DFT results

With r²SCAN, we obtain for the (100) surface plane of Ir3Zn7 [C2/m] (d_slab = 13.3 Å) a DOS near EF (about ±0.2 eV) of 0.305 states/eV per atom.

Calculations on the (110) surface of MgHfZrAg [P4mm] (4.5 Å film) with LDA yield a DOS near EF (about ±0.2 eV) of 0.800 states/eV per atom.

Calculations on SrNiCu2Ga4 [R-3m] with SG4 yield a DOS near EF (about ±0.4 eV) of 0.368 states/eV per atom.

With r²SCAN, we obtain for the (110) surface plane of BaMgGe [P2_13] (d_slab = 15.3 Å) an E_vac − E_CBM of 2.10 eV.

Calculations on a Cd-on-Cu substitution (Cd_Cu) in MgCu2SnTe4 [P-42m] (25% Cd doping) with HSE yield a DOS near EF (about ±0.4 eV) of 0.171 states/eV per atom.

With GGA-PBEsol, we obtain for a slab model of the (0001) surface of MnPt2Ni9 (approx. thickness: 12 Å, orientation: {111} (parent cubic basis), substitution: Fe for outermost Ni) a net spin moment of 1.33 Bohr magnetons per atom.

With r²SCAN+rVV10, we obtain for Cu2CdSnSeTe3 [Cm] a calculated maximum gap around the Fermi energy of 0.430 eV and a calculated occupied-unoccupied gap of 0.113 eV.

Calculations on Hf8FeCoZn2 [I4/mmm] with LDA yield a net spin moment of 0.06 Bohr magnetons per atom.

Calculations on the (110) surface plane of GaAl2P3 [C222_1] (d_slab = 15.5 Å) with r²SCAN yield a surface energy σ of 1.70 J m⁻².

With r²SCAN, we obtain for a neutral Sb vacancy in SrPtSb [P-6m2] (24-atom cell) a DOS near EF (about ±0.4 eV) of 0.481 states/eV per atom.

With r²SCAN+rVV10, we obtain for a Hg-on-In substitution (Hg_In) (site 2 of 3) in tetragonal In2S3 (site fraction 1/16) (remark: doubtful) a total spin moment per cell of 0.118 μB and a max. atomic spin moment ms of 0.127 μB.

With r²SCAN, we obtain for the (100) surface plane of Au2Al [Pnma] (d_slab = 6.8 Å) (remark: doubtful: it includes the strain energy of another functional's geometry) a surface energy σ of 1.21 J m⁻².